Computed values

Q: What does DD-RSH-CAM give for Si on O's site in HfZrO4 [Cmmm] (on the 4g site with 1 Hf + 2 Zr neighbours at a mean 2.10 Å) (remark: a further charge may be stable)?
A: The maximum stable charge state, q_max is 6 e and the minimum stable charge q_min is -4 e.

Task: estimate the r2SCAN+rVV10 with HSE06 band edges result for the point defect Si_{In} in indium phosphide (InP) (remark: this method missed its lab check).
Answer: maximum stable charge state, q_max 1 e and minimum stable charge q_min 0.00 e